First-principles data

According to DFT (r2SCAN), Ba4PdAu2 (C2/m) has an elastic constant (C46) of 2.2 GPa.
At the r2SCAN+rVV10 level, Ac2 Pa1 Rb3 Te6 (#12) shows a field gradient Vzz (Ac) of 5.43 ×10²¹ V/m² and a field gradient's asymmetry (Ac) of 0.10.
According to DFT (r2SCAN), F18 Sr2 Zn7 (#2) has a mean Bader basin volume (Sr) of 17.3 Å³, a mean Bader basin volume (Zn) of 8.5 Å³ and a mean Bader basin volume (F) of 12.9 Å³.
According to DFT (r2SCAN), Br1 La1 O1 (#129) has a hole mass (in the ab plane) of 1.8 m_e and a hole mass (along c) of 1.3 m_e.
At the DFT (r2SCAN) level, Li1 O4 V1 Zn1 (#74) shows a formation energy of -2.31 eV per atom.
According to DFT (r2SCAN), C2 Li1 Lu1 O6 (#148) has a volume of 10.4 Å³ per atom.
At the r2SCAN+rVV10 level, Br6 K3 Na2 Rb1 (#12) shows a mean Bader basin volume (Rb) of 27.0 Å³, a mean Bader basin volume (K) of 21.8 Å³, a mean Bader basin volume (Na) of 10.5 Å³ and a mean Bader basin volume (Br) of 46.6 Å³.
At the DFT (r2SCAN) level, Ho1 La1 Pd1 Se3 (#11) shows an electrons per atom (filled shells, Se 4p) of 4.6 and a band centre from the valence band top (filled shells, Se 4p) of -3.38 eV.
At the r2SCAN+U+rVV10 level, Cs3 I5 Mn1 (#140) shows an electron mass (in the ab plane) of 13 m_e and an electron mass (along c) of 2.3 m_e.
According to hybrid DFT (HSE06), Br8 Ca3 Pu1 (#166) has a calculated least direct gap of 1.64 eV.
At the DFT (r2SCAN) level, CrAlGe (Fdd2) shows a unscreened plasma energy of free electrons of 2.78 eV, a least unscreened plasma energy over polarisations of 2.51 eV, a lowest plasmon of 18.19 eV, a sunlight absorbed by an opaque piece of 49 %, a daylight through a 10 nm film of 21 % and a width of hyperbolic range of 0.00 eV.
According to hybrid DFT (HSE06), C16H18Cl2N4 (#2) has a calculated band gap of 4.20 eV.
According to DFT (r2SCAN), TiCuZnSn (Pmmm) has an elastic constant (C44) of 69.6 GPa, an elastic constant (C55) of 70.9 GPa and an elastic constant (C66) of 80.3 GPa.
At the hybrid DFT (HSE06) level, C7H15BrN2O (P21) shows a calculated band gap of 6.19 eV.
At the r2SCAN+rVV10 level, La2 S6 Tb1 Tl3 (#12) shows a formation energy of -1.73 eV per atom.
At the r2SCAN+rVV10 level, Ag1 Br6 K2 Y1 (#14) shows a mean Bader basin volume (K) of 21.5 Å³, a mean Bader basin volume (Ag) of 20.1 Å³, a mean Bader basin volume (Y) of 14.7 Å³ and a mean Bader basin volume (Br) of 38.9 Å³.